near-interface C_O in a-SiO₂/a-InGaZnO₄ (model 2), a-InGaZnO₄ side of interface 1, d = 4.0 Å by DFT-r2SCAN (remark: one site in one model; one charge is only metastable; the glass itself may hold the carrier; includes a wider rearrangement of the stack; an unsure charge correction; the same calculation in HSE06 missed its lab check) → thermodynamic transition level ε(+4/-2) relative to the valence band maximum of amorphous InGaZnO₄ 1.77 eV